Simulation summary

bare RuAl(110), surface Ru atom (bonded to 6 Al and 4 Ru, and to Ti of the adsorbate; level with the adsorbate-free surface's top heavy atom) beside reacted TiBr4 (split into Br3Ti (on Al and Ru) and Br (on Ru)), coverage 1.00 per nm² / r²SCAN+rVV10 (remark: other products may be lower) / length of the shortest ruthenium–aluminum bond: 2.60 Å / longest Ru–Al bond: 2.63 Å / shortest Ru–Ru bond: 2.90 Å / max. Ru-Ru bond distance: 2.97 Å / d(Ru–Ti_ads): 2.13 Å
reaction Sc(acac)2* + H* → Sc(acac)* + Hacac* on Sc/Si-terminated ScSi(010) (axes c < a < b), Hacac: acetylacetone (enol), acac: acetylacetonate / optB88-vdW//rev-vdW-DF2 (remark: the same calculation in rev-vdW-DF2 missed its lab check; the program warned about an electronic state; the saddle is only one stage's, and another may be higher; DFT didn't follow the whole path) / E_act vs. separately adsorbed reactants: 3.20 eV
amorphous mixed oxide of indium, gallium and zinc in the atomic proportions 2:3:1, O atom (neighbours In at 2.11 Å (which has 5 O), Ga at 2.14 Å (5 O), In at 2.20 Å (6 O), In at 2.36 Å (4 O); 3.3 Å from the defect) at an O vacancy holding one H (charge 0; as H on metal; the missing O was bonded to 1 In and 2 Ga; nearest metals In at 1.8 Å, Ga at 1.9 Å, Ga at 2.4 Å, Zn at 2.8 Å and In at 3.0 Å) / HSE06 on r²SCAN geometries (remark: not checked against measurements; a learned potential made the glass; this form is never the stable one in HSE06) / ¹⁷O isotropic hfcc: -71.4 MHz / principal value of A(¹⁷O) with the smallest magnitude: -58.6 MHz / intermediate-magnitude principal component of the oxygen-17 hyperfine interaction: -58.9 MHz / principal ¹⁷O HFCC (largest in magnitude): -96.6 MHz
amorphous mixed oxide of indium, gallium and zinc in the atomic proportions 4:2:3, In atom (bonded to 5 O at 2.06 to 2.19 Å), undefected host, quenched structure no. 6 / r2SCAN meta-GGA (remark: such values missed their lab check, which had only other elements; a learned potential made the glass) / ¹¹⁵In nuclear quadrupole coupling constant (C_Q): 168 MHz / asymmetry η_Q of the quadrupole coupling tensor: 0.73
borophosphosilicate glass with three B and two P to 14 Si (modelled as Si28B6P4O75), one He atom, at one cell's bottleneck, in a ring of 7 Si, 1 B, 3 P and 11 O atoms, centred 2.42 Å from the nearest atom of the undisturbed glass, closest contact He to O 2.48 Å / r²SCAN+rVV10 (remark: not checked against measurements; the glass is a bond-switching model) / activation energy of permeability (peak of the lowest-barrier path across the glass, gas-phase reference): 0.11 eV / migration energy E_m (deepest site to the peak of the lowest-barrier path across the glass): 0.16 eV / ΔE_ZPE for the barrier to permeation: 0.04 eV
gas-phase dissociative electron attachment e⁻ + nBu → C2H5⁻ + C2H4, parent molecule: butyl radical / r²SCAN-D4//ωB97X-D3(BJ) (remark: not checked against measurements) / minimum energy thermochemically required for the reaction at 0 K: 1.42 eV
bond-breaking step that turns adsorbed AlH3F into adsorbed AlH3 plus fluorine adatom on Al/Ir-terminated IrAl(110) / rev-vdW-DF2 (remark: this method missed its lab check) / activation energy from the adsorbed reactant: 1.29 eV
amorphous mixed oxide of indium, gallium and zinc in the atomic proportions 2:1:1, In atom (bonded to 5 O; to 6 O without the defect; 2.95 Å from the defect) at interstitial H (charge +1; as a hydroxyl; nearest metals Ga at 2.5 Å, In at 2.7 Å, In at 3.0 Å, In at 3.3 Å and Zn at 3.5 Å) / HSE06 on r²SCAN geometries (remark: such values missed their lab check, which had only other elements; a learned potential made the glass) / ¹¹⁵In nuclear quadrupole coupling constant (C_Q): 315 MHz
polar orthorhombic (Pca21) Hf0.5Zr0.5O2 with Gd on 3.12% of the cation sites and Ta on 3.12% of the cation sites, stress-free, one quasi-random Hf15Zr15GdTaO64 cell, uniform polarization reversal with the polar and spacer layers swapping roles / HSE06 on r²SCAN+rVV10 geometries (remark: another path to the same state is lower; 4f levels left out) / theoretical band gap E_g (at the transition state): 5.77 eV
CH2(ads) → CH(ads) + H(ads) on the Cu(111) surface / RPBE//rev-vdW-DF2 (remark: not checked against measurements) / reaction energy for separately adsorbed reactants and products: 0.44 eV
Ir(CO)2* dissociation into Ir(CO)* and CO* on Ir(111) / harmonic transition-state theory on RPBE//rev-vdW-DF2 / log10(k_f/s⁻¹) at 200 °C: 7.8 / log10(k_f/s⁻¹) at 300 °C: 8.6 / log10(k_f/s⁻¹) at 400 °C: 9.2 / log10 of the reverse rate constant in s⁻¹ at 300 °C, per site at unit coverages: 9.0
β-Si3N4 [P63/m], Zn on Si's site, in its lowest form at each charge / HSE06 hybrid DFT (remark: not checked against measurements) / V_rel (q = -1, E_F = VBM): 9.1 Å^3 / V_rel (q = -1, E_F = CBM): 6.9 Å^3
Pt vacancy on Al/Pt-terminated fluorite PtAl2(110), ideal, unreconstructed surface / RPBE (remark: the same calculation in r2SCAN missed its lab check on pure metals' adatoms; a lower path may exist; may not be converged with the cell's size; this ideal face wouldn't be stable in equilibrium) / migration energy along [-110]: 1.42 eV / ΔE_f + ΔE_m for diffusive transport along [-110], stoichiometric crystal at 300 °C: 2.34 eV
gas-phase dissociation TaF5(py) → TaF4(py) + F, py: pyridine / B2GP-PLYP-D3(BJ)//ωB97X-D3(BJ) (remark: not checked against measurements) / BDE at 0 K: 6.36 eV
cubic diamond (carbon), defect pair of a monovacancy and an interstitial hydrogen atom, charge -1, spin 1, about C3v symmetry, nucleus: C with 4 C at 1.54 to 1.55 Å, 2.44 Å from the atom with the most spin, mean of 6 alike / DD-PBE0 on HSE06 geometries / ¹³C Fermi contact term a: 14.1 MHz / ¹³C anisotropic hyperfine parameter b (A∥ = a + 2b): 2.00 MHz / spin-up minus spin-down electron count in the atom's Voronoi cell: 0.030 electrons
Cu2O(100) with 5.6 bridging OH/nm² (model of native copper oxide), RuO4 adsorbed, cell footprint 1.43 nm² / r²SCAN+rVV10 (remark: an electron probably moves on adsorption) / adsorption-induced change in cell dipole moment, positive with the positive end outward: -0.47 e Å / vibrational zero-point term in the adsorption energy: -0.02 eV / harmonic ΔS of adsorption at 250 °C and 1 bar: -153 J/(mol K)